Compound  System  Functional  Remark  IR band intensity per simulation cell (electric field along the surface normal) [km/mol]
α-cristobalite SiO2(101) with 4.9 single silanols per nm²  band of the bend of OH bonded to Hf and Si (one mode per cell) at the reacting site before the step O-HfCl3* + H2 → O-HfHCl2* + HCl (earlier: HfCl4 binds at O-H and loses Cl as HCl), 1.6 nm² cell  GGA-PBEsol  not checked against measurements  100